Computed values

## wurtzite AlN(10-10) slab, 16.2 Å film
HSE06@PBE results
ionization potential: 6.58 eV
lab value: AlN (P63mc): ionisation energy = 9.5 eV (air-exposed epitaxial film, unchanged after sputter and anneal, synchrotron ARUPS)

## HfSn3C4 (space group P-43m), neutral O interstitial, 32-atom cell, from the pure elements
PBE results
E_f: -0.94 eV

## orthorhombic aluminum gallium arsenide (Al2GaAs3) (space group Imm2)
PBEsol results
atomic volume: 23.0 Å³ per atom

## CsCl-type ZnTi(110) slab, 4.4 Å film
PBEsol results
work function φ: 4.42 eV

## hexagonal yttrium scandium aluminum oxide (Y2ScAlO6) (space group P-6m2)
PET-OMat-S (machine-learned potential) results
atomic volume: 12.9 Å³ per atom

## orthorhombic intermetallic Fe2PtPd (space group Pmmm)
EAM (force field) results
atomic volume: 13.0 Å³ per atom

## tetragonal barium tungsten oxide (BaWO4) (space group I4_1/amd), (110) surface plane, 11.3 Å film
PBEsol results
ionization potential: 7.16 eV

## trigonal intermetallic MnFeNi (space group P3m1)
PBEsol results
ΔH_f: 0.02 eV atom⁻¹

## InAl2As2Sb (space group Imm2), (100) surface, 6.3 Å film
LDA results
theoretical minimum direct energy gap: 0.537 eV

## rhombohedral ordered Cd0.4Zn0.6S0.8Se0.2 (space group R3m), neutral interstitial Se (Se_i), 40-atom cell
HSE06@PBE results
theoretical max. energy gap near E_F: 1.621 eV
theoretical E_gap (HOMO-LUMO): 1.621 eV

## CdMgZn2S2Se2 (space group P2)
PBEsol results
B_0: 62 GPa

## orthorhombic ordered Zn0.5Cd0.5Te (space group Fdd2)
PBEsol results
atomic volume: 30.9 Å³ per atom

## tetragonal ordered ZnS0.5Se0.5 (space group P-4m2), Mn dopant on a Zn site (Mn_Zn), 25% Mn
PBEsol results
total magnetic moment per cell: 5 μ_B
maximum site-projected spin moment: 4.069 μ_B

## trigonal Ge2Sb2S5 (space group P-3m1)
HSE06@PBE results
theoretical E_gap: 0.74 eV

## monoclinic magnesium tin oxide (MgSn2O3) (space group P2_1/m), Au dopant on a Mg site (Au_Mg), 1 in 4
LAK results
remark: doubtful: it includes the strain energy of another functional's geometry
energy of substitution: 5.92 eV

## Ag2InSn, (010) film, about 10 Å thick (on the ordered crystal's own axes), with Al for the outermost In
PBEsol results
average nearest-neighbor distance: 2.768 angstrom
out-of-plane distance between the outermost atoms: 7.300 angstrom
d_NN between a substituted site and the rest of the film: 2.613 angstrom

## high-temperature tetragonal NbPO5
mBJ results
theoretical max. energy gap near E_F: 4.144 eV
theoretical E_gap (HOMO-LUMO): 4.144 eV

## cubic AlAs(110) slab, 12.2 Å film
HSE06@PBE results
ionization potential: 5.74 eV
lab value: AlAs (F-43m): ionisation energy = 6 eV

## cubic Rb2S(111) slab, 18.1 Å film
r2SCAN+D3(BJ) results
theoretical E_gap: 2.24 eV

## tetragonal intermetallic MoFeGa(100) slab (space group I4mm), 5.7 Å film
PBEsol results
remark: doubtful
surface energy: 2.67 J/m^2

## Be5O4S (space group R3m), Se substituting for S, 1 in 4
GLLB-SC results
theoretical max. energy gap near E_F: 1.238 eV
theoretical E_gap (HOMO-LUMO): 1.238 eV

## WPb2 (space group P6222), (11-20) surface, 10.2 Å film
PBE results
mean density of states in a window of roughly ±0.2 eV centred on E_F: 0.746 states/eV per atom

## tetragonal intermetallic ZrGa3(100) slab (space group I4/mmm), 9.7 Å film
PBE results
surface energy: 1.45 J/m^2

## Mg3ZnSi4O12 (space group C2)
PBEsol results
atomic volume: 14.1 Å³ per atom